## BiCuO2 in C2/m, monoclinic
r²SCAN + spin-orbit coupling results
remark: The undoped crystal's own electrons and holes change the coefficient by 10 μV/K or more up to 10¹⁹ per cm³ at 900 K, and the second set's often at heavier doping and lower temperature too. Those values, of which some even have their sign reversed, hang on the gap, and on giving electrons and holes the same relaxation time. r2SCAN usually makes a gap too narrow. HSE06 gives these bands a gap of 1.86 eV
intrinsic electrical conductivity divided by the relaxation time at 600 K: 0.0010 ×10¹⁸ per Ω m s
intrinsic electrical conductivity divided by the relaxation time at 900 K: 0.041 ×10¹⁸ per Ω m s